DFT results

VPtTe3S (space group P3m1, No. 156) / PBEsol+DMFT / largest lasting moment of a d shell in the paramagnet 2.047 μB / largest instantaneous moment of a d shell 2.528 μB
Pt4Ti2HfSb4 (space group I-42m, No. 121) / PBEsol+DMFT / largest lasting moment of a d shell in the paramagnet 0.052 μB / largest instantaneous moment of a d shell 1.581 μB
MnSrCs2Br6 (space group Fm-3m, No. 225) / PBEsol+DMFT / largest lasting moment of a d shell in the paramagnet 4.876 μB / largest instantaneous moment of a d shell 4.888 μB
Nb2Si (space group I4/mcm, No. 140) / PBEsol+DMFT / largest lasting moment of a d shell in the paramagnet 0.102 μB / largest instantaneous moment of a d shell 1.734 μB / mass enhancement of the quasiparticles 1.103